Simulation summary

compound & symmetry & case & method & remark & result \\
\hline
pair of neutral P and S atoms in vacuum & - & lowest potential curve found, separated-atom asymptote set to zero & scalar-relativistic ωB97M-V & not checked against measurements & interaction energy (0.125 Å apart) 11998.2 eV; interaction energy (0.15 Å apart) 8767.4 eV; interaction energy (0.2 Å apart) 5074.2 eV; interaction energy (0.25 Å apart) 3189.6 eV; interaction energy (0.3 Å apart) 2157.4 eV; interaction energy (0.35 Å apart) 1559.3 eV \\
otherwise H-covered 4H-SiC(0001) & - & reaction SiH3Cl(g) → SiH3* + Cl* (dissociative adsorption) at two neighbouring top atoms (bare Si and bare Si), surface supercell of 0.98 nm² & HSE06-D3(BJ)//r²SCAN+rVV10 & not checked against measurements; its electronic state is in doubt & adsorption energy before reaction (negative if bound) -0.40 eV; reaction energy (from the separated reactants to the product) -3.60 eV \\
tetragonal (P42/nmc) ZrO2 with La on 6.25% of the cation sites, compensating vacancies on 1.56% of the O sites and uncompensated vacancies on 3.12% of the O sites & - & stress-free, one quasi-random Zr30La2O61 cell & r²SCAN+rVV10 & - & effective coordination number of La 7.6; mean bond length of La 2.436 Å; effective coordination number of Zr 6.4; mean bond length of Zr 2.150 Å; effective coordination number of O 3.3; mean bond length of O 2.160 Å \\
O at an interstitial site in amorphous In-Ga-Zn oxide (In:Ga:Zn = 1:3:2 at. ratio) & - & site where the defect of charge 0 relaxes into a peroxide species, one O with Ga and Zn neighbors at 1.87 and 2.07 Å, its partner with In neighbors at 2.19 and 2.25 Å & HSE06 & a learned potential made the glass; not checked against measurements, and a related check on crystals missed; one site in one model & transition level above valence band (0/-2) 1.50 eV \\
WOF$_2$ adsorbate on W(110) & - & - & detailed balance with unit sticking on RPBE//rev-vdW-DF2 & the same calculation in rev-vdW-DF2 missed its lab check on binding energies & log10 of the desorption rate constant in s⁻¹ (200 °C) -19.9; log10 of the desorption rate constant in s⁻¹ (300 °C) -13.4; log10 of the desorption rate constant in s⁻¹ (400 °C) -8.8 \\
Au & Fm-3m & Au-site Pd at the energy barrier top for 1/6[11-2] shear on (111) & RPBE on r²SCAN geometries & not checked against measurements & segregation energy (on the site nearest the fault plane, negative if bound) 0.062 eV; segregation energy (on the lowest site near the fault, negative if bound) 0.003 eV \\
the gas-phase reaction PH2(tBu) → PH(tBu) + H & - & - & a collision-limit estimate on PBE0-D3(BJ) & not checked against measurements & log10 of an upper bound on the high-pressure rate constant in s⁻¹ (200 °C) -19.4; log10 of an upper bound on the high-pressure rate constant in s⁻¹ (300 °C) -13.0; log10 of an upper bound on the high-pressure rate constant in s⁻¹ (400 °C) -8.6 \\
OH-terminated α-cristobalite SiO$_2$(101) with 4.9 single Si-OH groups per nm² & - & band of the O-H stretch of weakly hydrogen-bonded OH bonded to Si (2 modes per cell) at the reacting site before the step O-H* + HfCp(NMe2)3 → O-Hf(C5H5)(NMe2)2* + HNMe2, simulation cell of 1.6 nm² & PBEsol & such values missed their lab check in r2SCAN+rVV10 & harmonic wavenumber (intensity-weighted mean) 3492 cm-1 \\
bare AlN(10-10) & - & surface Al atom (bonded to 3 N, and to N of the adsorbate; level with the adsorbate-free surface's top heavy atom) beside intact adsorbed HNMe2, coverage 1.08 per nm² & PBEsol ΔSCF on r²SCAN+rVV10 geometries & its lab check passed, but had no case like this & core-level Al 2p3/2 binding-energy shift (relative to the substrate's own line) 0.22 eV \\
elementary step *MoO$_2$Cl → *MoO$_2$ + *Cl on tetragonal-phase MoSi$_2$(110) with mixed Mo/Si termination & - & - & rev-vdW-DF2 & this method puts whole depositions too far uphill & reaction energy (each species adsorbed separately) 0.03 eV \\
reaction Al(CH3CH(CH2)CH3)3* + Co(tmeda)Cl2* → Al(CH3CH(CH2)CH3)3Cl* + Co(tmeda)Cl* on Al/Co-terminated CoAl(110) & - & tmeda: tetramethylethylenediamine & rev-vdW-DF2 & this method puts whole depositions too far uphill & reaction energy (each species adsorbed separately) -0.41 eV \\
free-standing (111) slab of monoclinic (P21/c) Hf$_{0.5}$Zr$_{0.5}$O$_2$ with 5 cation layers & - & alternating Hf/Zr layers, coverage of 1 HCl per 49 Å² surface cell on each side & one-shot HSE06 on r²SCAN+rVV10 orbitals and geometries & not checked against measurements; sensitive to the arrangement of H; the k-mesh can miss a band edge & electron affinity (from the bulk band edge, face with the higher vacuum level) 3.40 eV; electron affinity (from the bulk band edge, face with the lower vacuum level) 3.37 eV \\